Simulation summary

InGaZnO4 (amorphous, quench rate = 3 K/ps), O atom (bonded to 2 Ga and 1 Zn at 1.86 to 2.04 Å), defect-free, quenched sample 5 by HSE06 on r²SCAN geometries (remark: such values missed their lab check; a learned potential made the glass) => C_Q(¹⁷O) -4.69 MHz